First-principles data

* Co₃Nb(0001) (space group P6₃/mmc, hexagonal), 8.3-Å-thick slab: rSCAN average DOS within approximately ±0.2 eV of the Fermi level 1.535 states/eV per atom
* 2H-InCuO₂(112̄0), 6.7-Å-thick slab: LDA+U computed smallest direct gap 0.441 eV